Calculated properties

| Formula | Symmetry | System | Functional | Remark | Result | measured |
|---|---|---|---|---|---|---|
| Mg₂ZrSnO₆ | R3 | - | r²SCAN | - | D_calc 5.15 g/cm^3; formation energy with respect to competing phases 64 meV atom⁻¹; E_coh 5.76 eV atom⁻¹ | - |
| CdZr₄N₆ | C2/m | - | GGA-PBEsol | - | average volume per atom 13 Å³ per atom | - |
| PbGa₂Al₂O₇ | C2/c | - | HSE | - | calculated VBM–CBM gap 4.8 eV | - |
| Si₂O(O₂)₃ | R3̄m | - | r²SCAN | - | calculated VBM–CBM gap 3.0 eV | - |
| ZnTiMoO₆ | R3 | - | r²SCANh | - | static dielectric constant 21 | - |
| IrAl4 | C2/m | - | r²SCAN | - | transport spin polarisation Pt (negative for minority spin) 0.00 %; smallest principal plasma frequency 2.92 eV; free-carrier plasma frequency along the direction where it is highest 6.10 eV; resistivity–mean free path product 20.5 10⁻¹⁶ Ω m²; resistivity times electron mean free path along the axis where the product is smallest 11.7 10⁻¹⁶ Ω m²; highest ρλ among the transport axes 40.5 10⁻¹⁶ Ω m² | - |
| InGaAsP | I2₁2₁2₁ | - | r²SCAN | - | ΔEf -0.4 eV atom⁻¹ | - |
| Zr₅IrSb₃ | P6₃/mcm | (0001) slab | r²SCAN | - | WF 3.4 eV | - |
| LiPtAl₂ | Fm3̄m | (110) slab | GGA-PBEsol | - | surface energy γ 1.4 J/m^2 | - |
| Sn₃Ge₄Si | R3m | - | r²SCAN+rVV10 | - | G 41 GPa; Young's modulus 100 GPa | - |
| Ca₃YCu₄O₈ | I4/mmm | - | r²SCAN | - | D_calc 5.23 g/cm^3; formation energy with respect to competing phases 43 meV atom⁻¹; E_coh 5.16 eV atom⁻¹; D(EF) 0.11 per eV per atom | - |
| V₂Mo₃O₁₄ | P1 | - | r²SCAN+U | - | static dielectric constant 41 | - |
| ScZrNb4Cu3 | P4/nmm | - | r²SCAN | - | average volume per atom 17 Å³ per atom | - |
| Zn₃SiO₅ | P2₁ | - | r²SCAN, for one domain at 0 K | - | magnitude of the longitudinal piezoelectric coefficient d33 along c 9.0 pC/N | - |
| GaAl2P3 | Cc | - | r²SCAN | - | ΔEf -0.7 eV atom⁻¹ | - |
| Be₂ZnAs₂ | P4̄2₁m | temperature: 300 | HSE | - | lattice contribution to the thermal conductivity at 300 K, maximum over all directions (Boltzmann transport, HSE06) 8.33 W/mK; directionally averaged lattice thermal conductivity κL of the isotopically pure crystal at 300 K from the HSE06 phonon BTE 8.12 W/mK; Γ_4ph/Γ_total of heat-carrying modes (300 K, BTE, HSE06) 7.3 %; phonon mean-free-path at a normalised accumulated thermal conductivity of 0.5 at 300 K (Peierls–Boltzmann equation, HSE06) 97.3 nm; a-axis lattice thermal conductivity at 300 K (BTE, HSE06) 7.84 W/mK; lattice thermal conductivity κb at 300 K from HSE06 BTE calculations 7.84 W/mK | - |
| Cu2PtO3 | Cccm | temperature: 300 | r²SCAN+U | without scattering by spins | maximum directional κL at 300 K from the r2SCAN+U phonon Boltzmann transport equation 47.47 W/mK; directionally averaged isotopically pure lattice thermal conductivity κ_lat at 300 K from the Boltzmann transport equation with r²SCAN+U 42.83 W/mK; r2SCAN+U phonon thermal conductivity in the a direction at 300 K from Boltzmann transport theory 47.47 W/mK; lattice contribution to the thermal conductivity along b at 300 K (Peierls–Boltzmann equation, r2SCAN with a Hubbard U correction) 31.91 W/mK; c-axis lattice thermal conductivity at 300 K from the Boltzmann transport equation with r2SCAN+U 46.05 W/mK | - |
| Li₂Sr₅Ca₁₀Si₄S₁₈ | R3̄m | (0001) slab | r²SCAN+rVV10 | - | ionisation energy 3.9 eV | - |
| Zr₂O | P3̄1m | - | r²SCAN | - | r2SCAN resistivity of a square wire of width 8 nm at 300 K 40.6 μΩ·cm | - |
| TaC (tantalum monocarbide) | P6₃/mmc | - | r²SCAN | - | ΔEf -0.7 eV atom⁻¹ | TaC (Fm-3m): formation enthalpy = -35 kcal/mol, or -0.759 eV/atom (298 K) |
| chalcopyrite BeSiN2 | I-42d | temperature: 300, grain: 2 | r²SCAN | - | largest principal value of the r2SCAN BTE lattice thermal conductivity tensor at 300 K 204.78 W/mK; isotropic average of the lattice thermal conductivity tensor at 300 K without isotopic disorder (phonon Boltzmann equation, r2SCAN meta-GGA) 187.16 W/mK; r2SCAN BTE 4ph share of heat-carrying phonon scattering at T = 300 K 2.1 %; mean free path above which phonons carry half of the heat at 300 K (Boltzmann transport, r²SCAN) 179.9 nm; κph,a (300 K, r2SCAN BTE) 166.27 W/mK; lattice thermal cond. κ_latt ∥ b (T = 300 K, r2SCAN, Boltzmann eq.) 166.27 W/mK | - |
| rutile TiO2 | P42/mnm | - | r²SCAN | without LO-TO splitting | highest phonon wavenumber at q = 0 (without LO–TO splitting) 811 1/cm | highest zone-centre phonon = 24.78 THz (rutile, B2g mode, Raman scattering) |
| Ca₃YAlGeTe₂O₁₄ | C2/m | - | HSE | - | ΔEf -2.3 eV atom⁻¹ | - |
| BeBON | R3m | temperature: 300, grain: 20 | HSE | - | component of the lattice thermal conductivity tensor along c at 300 K (DFT-HSE06, BTE) 301.12 W/mK | - |